DFT results

DFT-r2SCAN run on LiPoO2Br [P2_1/m] finished: minimum atomic pair distance r_min = 1.914 Å
DFT-r2SCAN run on Ba6PN2 [C2/m] finished: minimum atomic pair distance r_min = 2.675 Å
DFT-HSE06 run on ordered PbS0.25Se0.75 [P2_1/m] finished: minimum atomic pair distance r_min = 3.004 Å
DFT-HSE06 run on Ba2PdPH [P21/m] finished: minimum atomic pair distance r_min = 1.749 Å
DFT-PBEsol run on GaCo4Y4 [C2/m] finished: minimum atomic pair distance r_min = 2.247 Å
DFT-r2SCAN run on ordered HgSe0.2Te0.8(010) slab [Cm], 9.1 Å film finished: minimum atomic pair distance r_min = 2.597 Å
DFT-r2SCAN run on CrLaOSe2 [C2/m] finished: minimum atomic pair distance r_min = 1.994 Å
DFT-HSE06 run on Bi2CaO4 [C2/m] finished: minimum atomic pair distance r_min = 2.116 Å
DFT-PBEsol run on ZnGa4Al5 [P2/m] finished: minimum atomic pair distance r_min = 2.761 Å
DFT-HSE06 run on BiScO3 [P2_1/c] finished: minimum atomic pair distance r_min = 2.043 Å
DFT-r2SCAN run on Y3Pt2Ni [P21/m] finished: minimum atomic pair distance r_min = 2.691 Å
DFT-r2SCAN run on Sn4Au2PdCo [C2/m] finished: minimum atomic pair distance r_min = 2.618 Å